Calculated properties

| Formula | Symmetry | Functional | Remark | Result |
|---|---|---|---|---|
| monoclinic MgSc2Nb3N6 | C2/m | r2SCAN | - | density of states at the Fermi energy 0.26 per eV per atom |
| tetragonal SrPdIn6 | P4/mmm | r2SCAN | metallic, and in good metals electrons carry most of the heat | bulk modulus divided by modulus of rigidity 2.58; longitudinal elastic wave velocity (vl) 3.40 km/s; transverse acoustic velocity 1.72 km/s; average sound velocity 1.93 km/s; Debye temp. 194 K; κ_min 0.43 W/m-K |
| monoclinic C4H12CuN2O4 | P21/c | r2SCAN+rVV10 | - | average QTAIM atomic volume of N 14.8 Å^3; average QTAIM atomic volume of H 4.4 Å^3; average QTAIM atomic volume of Cu 11.4 Å^3; average QTAIM atomic volume of C 7.4 Å^3; average QTAIM atomic volume of O 15.3 Å^3 |
| orthorhombic NaBeCrSe3 | Cmcm | r2SCAN | - | E_f -0.98 eV per atom |
| cubic HfZrRuRh | F-43m | r2SCAN | - | small-sphere absorption in water over the 400–700 nm range 14 μm²/μm³; small-sphere absorption in water over the 700–1350 nm range 6.8 μm²/μm³ |
| Ti2Ni3Pt3 | Pmmm | r2SCAN | - | shear elastic modulus 116 GPa; elastic modulus 299 GPa; negative ratio of transverse to axial strain 0.29; theoretical density 13.4 g/cm3; bulk modulus 235 GPa; Ranganathan–Ostoja-Starzewski anisotropy index 0.30 |
| trigonal KTlReBr6 | P-31c | r2SCAN+rVV10 | - | effective mass of conduction electrons within the a–b plane 5.5 m₀; electron effective mass along c 20 m₀ |
| orthorhombic Ba2CuS3 | Immm | r2SCAN+rVV10 | - | average QTAIM atomic volume of Ba 26.6 Å^3; average QTAIM atomic volume of Cu 16.6 Å^3; average QTAIM atomic volume of S 29.7 Å^3 |
| monoclinic Sr5Fe4MoO15 | C2/m | r2SCAN+U | - | magnetisation μ0M 0.31 T |
| Hf4ZnC2Bi | P-6m2 | r2SCAN | - | ε2 at 3 eV excluding the intraband (Drude) term 9.5; ε2 at 5 eV excluding the intraband (Drude) term 11 |
| monoclinic Ba2CoRuO6 | C2/m | r2SCAN+U | - | average QTAIM atomic volume of Ba 21.7 Å^3; average QTAIM atomic volume of Co 7.4 Å^3; average QTAIM atomic volume of Ru 9.6 Å^3; average QTAIM atomic volume of O 12.2 Å^3 |
| hexagonal Sc2ZrS3 | P63/mmc | r2SCAN | metallic, and in good metals electrons carry most of the heat | bulk modulus divided by modulus of rigidity 1.79; longitudinal elastic wave velocity (vl) 6.85 km/s; transverse acoustic velocity 3.87 km/s; average sound velocity 4.31 km/s; Debye temp. 492 K; κ_min 1.2 W/m-K |
| rhombohedral Sc4CoCu2Zn | R-3m | r2SCAN | - | Co-site Vzz 1.20 ×10²¹ V/m²; asymmetry parameter of the electric field gradient at Co 0.00; unsigned quadrupole coupling constant (QCC) of Co 12.2 MHz; maximum cobalt nuclear quadrupole resonance (NQR) frequency 2.60 MHz; Cu-site Vzz -0.51 ×10²¹ V/m²; asymmetry parameter of the electric field gradient at Cu 0.00 |
| monoclinic HfVO4 | P2/c | r2SCAN+U | - | magnitude of ms(V) with SOC 0.78 Bohr magnetons |
| KBe2H5 | C2 | r2SCAN | - | energy spacing of the two uppermost valence bands 1.00 eV |
| Sr2Ni2As2N | C2/m | r2SCAN | - | mean Bader charge on strontium atoms 1.42 e; mean Bader charge on nickel atoms 0.19 e; mean Bader charge on arsenic atoms -0.91 e; mean Bader charge on nitrogen atoms -1.40 e |
| monoclinic Cs2CrPu2Se6 | C2/m | r2SCAN+rVV10 | - | V/N 32.6 Å³ per atom |
| C14H17N3S | P-1 | HSE06 | - | computed Eg (direct) 2.42 eV; computed band gap including spin-orbit coupling 2.42 eV |
| Pr4N2Se3 | C2/c | r2SCAN | - | number of electrons in occupied 5d states per Pr atom 1.7; occupied Pr 5d band center relative to the valence band maximum -2.23 eV; number of electrons in occupied 2p states per N atom 4.0; occupied N 2p band center relative to the valence band maximum -1.21 eV; number of electrons in occupied 4p states per Se atom 4.7; occupied Se 4p band center relative to the valence band maximum -1.88 eV |
| Ni2Mn3Nb(PO4)6 | P1 | r2SCAN+U | - | Nb-site Vzz 2.80 ×10²¹ V/m²; asymmetry parameter of the electric field gradient at Nb 0.59; unsigned quadrupole coupling constant (QCC) of Nb 21.7 MHz; maximum niobium nuclear quadrupole resonance (NQR) frequency 3.51 MHz |
| tetragonal CuAu4Zn4 | I4/mmm | r2SCAN | - | distance between the nearest copper and gold atoms 2.66 Å; distance between the nearest gold and zinc atoms 2.69 Å |
| rhombohedral ordered ZnSe0.5S0.5 | R3m | r2SCAN | - | linear pressure coefficient of Eg 56.0 meV/GPa; computed band-gap deformation potential dE_g/d ln V -3.98 eV; computed derivative of the smallest direct gap with respect to ln V -3.98 eV; bulk modulus 71.1 GPa |
| Sm2EuBeO5 | P21/c | r2SCAN | - | effective mass of electrons 0.90 m₀ |
| hexagonal CaCu5 | P6/mmm | r2SCAN | - | ε2 at 3 eV excluding the intraband (Drude) term 7.1; ε2 at 5 eV excluding the intraband (Drude) term 4.4 |
| triclinic sodium tetratungstate | P-1 | r2SCAN | - | cohesive energy Ec including the spin-orbit interaction 5.98 eV per atom |
| Hf2Fe2Al | Cmmm | r2SCAN | - | plasma energy 4.07 eV; Fermi velocity vF (rms) 4.31 ×10⁵ m/s; figure of merit ρ0λ 14.3 ×10⁻¹⁶ Ω m²; minimum plasma frequency 2.70 eV; highest plasma frequency ωp in any direction 4.93 eV; resistivity scaling figure of merit ρλ for the best axis 9.61 ×10⁻¹⁶ Ω m² |
| KLiBeH4 | P21/m | r2SCAN | - | number of electrons in occupied 3p states per K atom 6.0; occupied K 3p band center relative to the valence band maximum -12.23 eV; number of electrons in occupied 1s states per H atom 1.2; occupied H 1s band center relative to the valence band maximum -1.45 eV |
| cubic ordered Hg0.25Cd0.75F2 | Pm-3m | r2SCAN | - | Hg-site Vzz 0.00 ×10²¹ V/m²; Cd-site Vzz -0.84 ×10²¹ V/m²; asymmetry parameter of the electric field gradient at Cd 0.00; F-site Vzz 0.58 ×10²¹ V/m²; asymmetry parameter of the electric field gradient at F 0.00 |
| Ca2LaNi2 | C2/c | r2SCAN | - | average QTAIM atomic volume of Ca 18.6 Å^3; average QTAIM atomic volume of La 30.6 Å^3; average QTAIM atomic volume of Ni 28.0 Å^3 |
| Ba3SrMo4O16 | P1 | r2SCAN | - | V/N 16.2 Å³ per atom |
| rhombohedral silicon oxide phosphate | R-3 | HSE06 | - | computed band-gap energy 7.85 eV |
| rhombohedral HgMn3O7 | R-3 | r2SCAN+U | - | formation energy relative to the convex hull 24 meV/atom; theoretical density 5.90 g/cm3; formation enthalpy with spin-orbit coupling -1.566 eV per atom |